First-principles data

cyclo[CH(SiI2)CHCHCHCH]* → Cp* + SiI2* (* = adsorbed) on Si-terminated tetragonal MoSi2(112) / harmonic transition-state theory on optB88-vdW//rev-vdW-DF2 (remark: the same calculation in rev-vdW-DF2 missed its lab check on barriers; the surface itself rearranges; a pose with a barely broken bond is lower) / log10 of the reverse rate constant in s⁻¹ at 300 °C, per site at unit coverages: 8.0
the reaction H2* + O* → OH* + H* on Mo(110) precovered with 10.7 O per nm², 1.12 nm² cell / harmonic transition-state theory on r2SCAN+rVV10//rev-vdW-DF2 (remark: the same calculation in rev-vdW-DF2 missed its lab check on clean surfaces' barriers; the layer rearranges into a lower form than its reference; the layer has a lower arrangement that the search missed; the layer rearranges into a higher form than its reference, and a lower one may exist) / log10 of the reverse rate constant in s⁻¹ at 300 °C, per site at unit coverages: -0.5
SiHOH* → SiOH* + H* on Ru(10-11) / harmonic transition-state theory on optB88-vdW//rev-vdW-DF2 (remark: the same calculation in rev-vdW-DF2 missed its lab check on barriers) / log10 of the reverse rate constant in s⁻¹ at 300 °C, per site at unit coverages: 5.5
dissociation of adsorbed SiHI2 into adsorbed SiHI and adsorbed I on the Si-terminated (021) surface of C49-TiSi2 (indexed with a < c < b) / harmonic transition-state theory on optB88-vdW//rev-vdW-DF2 (remark: the same calculation in rev-vdW-DF2 missed its lab check on barriers; the saddle has no imaginary mode on a rigid slab; the surface itself rearranges) / log10 of the reverse rate constant in s⁻¹ at 300 °C, per site at unit coverages: 7.4